First-principles data

| Crystal | System | Theory | Remark | Result |
|---|---|---|---|---|
| GaN with dual cation substitution by Mg (8.33%) and Zr (8.33%) in the layered-hexagonal (h-BN-type) phase, layers held planar | clamped to the wurtzite phase's (0001) plane at 0% biaxial strain, one quasi-random Ga40Mg4Zr4N48 cell | r²SCAN+rVV10 | - | mean qB(Ga) 1.69 e; mean qB(Mg) 1.70 e; mean qB(Zr) 2.32 e; mean qB(N) -1.74 e |
| tetragonal polymorph of Hf0.5Zr0.5O2 (P42/nmc) with 6.25% of its cation sites taken by Ga and 6.25% by P | stress-free, one quasi-random Hf14Zr14Ga2P2O64 cell | r²SCAN+rVV10 | the tetragonal cell is distorted, and is tetragonal only on average | mean qB(Ga) 2.01 e; mean qB(Hf) 2.73 e; mean qB(Zr) 2.70 e; mean qB(P) 3.87 e; mean qB(O) -1.37 e |
| tetragonal polymorph of Hf0.5Zr0.5O2 (P42/nmc) with 3.12% of its cation sites taken by Ga and 3.12% by P | stress-free, one quasi-random Hf15Zr15GaPO64 cell | r²SCAN+rVV10 | - | mean qB(Ga) 2.00 e; mean qB(Hf) 2.74 e; mean qB(Zr) 2.70 e; mean qB(P) 3.86 e; mean qB(O) -1.37 e |